According to HSE06, rhombohedral Li₂WSiO₆ (R3, #146) has a theoretical least direct gap of 4.65 eV.
At the HSE06 level, rhombohedral Rb₃AuO (R3̄c, #167) shows a theoretical least direct gap of 1.15 eV.
According to r2SCAN+D4, TaAsF8 (P21/m) has a theoretical least direct gap of 6.32 eV.
According to r2SCAN+rVV10, trigonal NaNiRuF₆ (P312, #149) has a theoretical least direct gap of 0.92 eV.